Computed values

1. amorphous In-Ga-Zn oxide (In:Ga:Zn = 2:3:1), In atom (neighbours O at 2.09, 2.09, 2.10, 2.12 and 2.27 Å; nearest metal Zn at 3.25 Å; 4.39 Å from the defect) at an O vacancy holding one H (charge 0; as H on metal; the missing O was bonded to 1 In, 2 Ga and 1 Zn; nearest metals Ga at 1.9 Å, Zn at 2.1 Å, Ga at 2.5 Å, In at 2.7 Å and Ga at 3.3 Å): LAK on r2SCAN geometries (remark: not checked against measurements; a learned potential made the glass; it may ionize in a larger cell; the isotropic part lacks core polarization; this form is never the stable one in HSE06) ¹¹⁵In isotropic hyperfine coupling constant 303 MHz, smallest-magnitude principal value of the ¹¹⁵In hyperfine tensor 299 MHz, principal ¹¹⁵In hyperfine coupling constant of intermediate magnitude 299 MHz, principal ¹¹⁵In hyperfine coupling constant of greatest magnitude 311 MHz
2. non-crystalline InGaZnO4 formed by cooling at 3 kelvin per picosecond, In atom (neighbours O at 2.05, 2.08, 2.09, 2.26 and 2.45 Å; nearest metal Zn at 2.92 Å; 6.3 Å from the defect) at an O vacancy holding one H (charge 0; as H on metal; the missing O was bonded to 2 In and 1 Ga; nearest metals Ga at 1.7 Å, In at 2.0 Å, In at 2.4 Å, Ga at 3.3 Å and Zn at 3.4 Å): HSE06 on r2SCAN geometries (remark: not checked against measurements; a learned potential made the glass; it may ionize in a larger cell; this method's Ga and In couplings were 30 to 70% too small in two measured radicals; the isotropic part lacks core polarization; this form is never the stable one in HSE06) ¹¹⁵In isotropic hyperfine coupling constant 248 MHz, smallest-magnitude principal value of the ¹¹⁵In hyperfine tensor 243 MHz, principal ¹¹⁵In hyperfine coupling constant of intermediate magnitude 243 MHz, principal ¹¹⁵In hyperfine coupling constant of greatest magnitude 257 MHz